Calculated properties

compound  symmetry  system  functional  remark  E_surf [J/m^2]  expt.
titanium vanadium oxide (TiVO₄)  #113  (1 0 0) surface, t_film = 4.6 Å  WC  doubtful: it includes the strain energy of another functional's geometry  0.9  -
Ti-Nb-Bi compound Ti₃Nb₃Bi₂  #155  (101̄0) surface, t_film = 10.8 Å  DFT (r2SCAN)  doubtful: it includes the strain energy of another functional's geometry  1.5  -
titanium tin oxide (TiSnO₄)  #119  (1 0 0) surface, t_film = 3.8 Å  DFT (PBE)  doubtful: it includes the strain energy of another functional's geometry  0.6  -
SrCa2F6  P-3m1  (10-10) surface, 6.8 Å film  PET-MAD-S 1.6 (machine-learned potential)  -  0.8  -
hcp iron  -  (0001) surface, t_film = 3.8 Å  DFT (PBE)  doubtful  2.8  Fe (δ, Im-3m): mean surface energy = 2.08 J/m² (polycrystal)
NiBi2  C2/m  (001) surface, 10.9 Å film  DFT (PBEsol)  doubtful: it includes the strain energy of another functional's geometry  0.4  -
indium copper oxide (InCu₃O₂)  #3  (1 0 0) surface, t_film = 4.5 Å  DFT (PBEsol)  -  0.6  -
Mg-W compound MgW  #65  (1 0 0) surface, t_film = 10.1 Å  DFT (LDA)  doubtful: it includes the strain energy of another functional's geometry  2.2  -